Simulation summary

[r²SCAN+rVV10] bare α-quartz SiO2(0001), closed by siloxane bridges, band of the rock of CH3 bonded to C (mixed with the C-C stretch of CH3 bonded to C; the higher in wavenumber of 2 such; 4 modes per cell) at the reacting site after the step Hf(NEtMe)4 → Hf(NEtMe)3* + NEtMe*, 1.4 nm² cell (remark: the product may have lower forms): relative weight of the specified vibration in the band = 34 %
[r²SCAN+rVV10] amorphous InGaZnO₄ slab bearing 6.9 OH per square nanometer of surface, band of the bend of OH bonded to two Zn (mixed with the twist of SiH2 bonded to two O; the higher in wavenumber of 2 such; one mode per cell) at the reacting site after the step O-H* + O-SiH2(NEt2)* → (O)2SiH2* + HNEt2 (earlier: SiH2(NEt2)2 binds at O-H and loses NEt2 as HNEt2), 1.2 nm² supercell (remark: one small patch, and a learned potential made the glass; the product may have lower forms): relative weight of the specified vibration in the band = 51 %
[r²SCAN+rVV10] adsorbate-free Ir(111), band of the twist of CH2 bonded to C and Ir (mixed with the wag of CH2 bonded to C and Ir; wag of CH2 bonded to two C; one mode per cell) at the reacting site after the step Ru(EtCp)2 → C14H17Ru* + H* (Ru(EtCp)2 dissociates at a C-H bond of an ethyl's CH3), 1.0 nm² supercell (remark: the product may have lower forms): relative weight of the specified vibration in the band = 39 %